Simulation summary

Sc2GeO5 (space group C2/c), neutral vacancy on the Sc sublattice (site 3 of 3), supercell size: 48 atoms | optB88-vdW | net spin moment of the cell: 3 μB | largest spin moment on one atom: 0.621 μB
ordered Ga0.75Al0.25P (space group C222_1), substitutional Pb on the Al site, 1 in every 8 substituted | PBEsol | substitution energy: 2.7 eV
Mg2Si (space group P4/nmm), (100) surface, 4.1 Å film | sX-LDA (remark: doubtful: it includes the strain energy of another functional's geometry) | surface energy: 0.7 J/m²
zirconium indium nitride Zr4InN (space group P2/m), neutral vacancy on the Zr sublattice (site 3 of 5), supercell size: 24 atoms | r2SCAN+rVV10 (remark: doubtful: the average over energy may be far from the value at the Fermi level itself, and can even change the other way) | density of states within about 0.4 eV of the Fermi level: 0.695 states/eV per atom
lithium niobium oxide Li2NbO3 (space group C2/m), substitutional In on the Nb site, 1 in every 6 substituted | HSE06 | calculated widest gap near the Fermi level: 2.351 eV | calculated gap between filled and empty levels: 1.808 eV
Cs2AgPbCl6 (space group I4/m), neutral Ag-on-Pb antisite, 40-atom cell, from the pure elements | LDA (remark: doubtful: it includes the strain energy of another functional's geometry) | formation energy: 2.8 eV
D019 WCo3, substitutional Hf on the W site, 1 in every 6 substituted | PBEsol+DMFT | largest lasting moment of a d shell in the paramagnet: 0.228 μB | largest instantaneous moment of a d shell: 1.457 μB
lanthanum nickel silicide LaNi6Si4 (space group P-6m2), neutral vacancy on the Si sublattice (9-fold site), 33-atom supercell, elemental reference states | r2SCAN | formation energy: 3.4 eV
Nb3V8Mo (space group P3m1), Zr substituting for Nb (next to 4 Nb and 12 V), 1 in 9 | MACE-MPA-0 (machine-learned potential) | substitution energy: 0.4 eV
BaCu2P4 (space group Fddd), (010) surface, 7.5 Å film | r2SCAN | density of states within about 0.2 eV of the Fermi level: 0.182 states/eV per atom
Y-Ti-Pt compound YTiPt6 (space group P4/mmm) | MS-B86bl | density of states within about 0.4 eV of the Fermi level: 0.444 states/eV per atom
LaNi2GeSb(110) surface (space group P4/nmm), 8.6 Å slab | r2SCAN | surface energy: 1.2 J/m²
stannite Cu2HgGeS4(100) surface (space group I-42m), 5.5 Å slab | HSE06 | calculated smallest direct gap: 1.717 eV [experiment: bulk Cu2HgGeS4 (high-temperature orthorhombic, Pmn21): band gap 1.6 eV]
Nb-Co compound NbCo2 (space group Fd-3m), substitutional Na on the Nb site, 1 in every 8 substituted | PBEsol | substitution energy: 2.7 eV
Sr5MgIn4, (110) film, about 9 Å thick, with Ga for the outermost In | HSE06 | calculated band gap: 0.0 eV
rock salt TmS | LDA | net magnetic moment: 0.6 μB per atom